Computed values

formula & space group & method & result \\
\hline
TiV2 & Cmmm & PBEsol & volume 14.1 Å^3/atom \\
InGaAlAs3 & P63mc & PET-OMat-S (machine-learned potential) & bulk modulus B_0 57 GPa \\